Formula	Symmetry	System	Functional	Remark	Result
Al2MgO4 spinel	No. 227	hydrogen-for-oxygen substitution	r2SCAN with HSE06 band edges	a charge may not be stable; the host's gap may be too narrow; the carriers probably lie mostly on the host's atoms; this method missed its lab check	transition level above valence band (+1/-1) 6.66 eV; transition level below conduction band (+1/-1) 0.53 eV
process SnF2Cl2(g) + e⁻ → SnFCl2(g) + F⁺(g) + 2e⁻	-	-	CCSD(T)//ωB97X-D3(BJ)	not checked against measurements	thermochemical threshold energy at 0 K 22.04 eV
hexafluorobutadiene adsorbed on α-quartz SiO2(0001) with 9.7 geminal silanols per nm²	-	coverage 0.70 per nm², intact	r2SCAN+rVV10	this method missed its lab check	adsorption energy (negative if bound) -0.47 eV
Ca2MgPt2	No. 71	(101) top surface, current in that plane and perpendicular to [11-1], single crystal with fully diffuse surfaces	r2SCAN + a Boltzmann size-effect model	not checked against measurements; its bulk resistivity comes from a calculation that missed its lab check	square-wire resistivity at 295 K (5 nm wide) 40.5 μΩ cm; square-wire resistivity at 295 K (10 nm wide) 24.9 μΩ cm; square-wire resistivity at 295 K (20 nm wide) 16.9 μΩ cm
surface reaction AlH(CH3)2* + TiCl4* → AlH(CH3)2Cl* + TiCl3* on the Al-terminated γ-TiAl(110) surface	-	-	harmonic transition-state theory on rev-vdW-DF2	this method missed its lab check on barriers	log10 of the forward rate constant in s⁻¹ (200 °C, per site at unit coverages) 3.8; log10 of the forward rate constant in s⁻¹ (300 °C, per site at unit coverages) 5.6; log10 of the forward rate constant in s⁻¹ (400 °C, per site at unit coverages) 6.9
aqueous [Ga(C2H4NO2)2(H2O)2]⁺	-	octahedral, singlet, ligand bound by 2 amine N and 2 carboxyl O; ligand, in any protonation state: glycinate	B3LYP-D4/C-PCM with no outer waters	-	highest harmonic wavenumber 3796 cm-1
reaction Rh(acac)(cod)(g) + 24 H2O(g) → Rh(s) + 13 CO2(g) + 67/2 H2(g)	-	acac: acetylacetonate, cod: 1,5-cyclooctadiene	rev-vdW-DF2	this method missed its lab check, putting depositions too far uphill	electronic reaction energy 12.24 eV; reaction free energy with each gas at 1 bar (200 °C) -5.20 eV; reaction free energy with each gas at 1 bar (300 °C) -7.57 eV; reaction free energy with each gas at 1 bar (400 °C) -10.04 eV
gas-phase ion-pair formation e⁻ + Fe(CO)4(SMe2) → Fe(CO)3(SMe2)⁻ + CO⁺ + e⁻	-	-	ωB97M-V//ωB97X-D3(BJ)	not checked against measurements; the double hybrid and the other functionals disagree	thermochemical threshold energy at 0 K 14.32 eV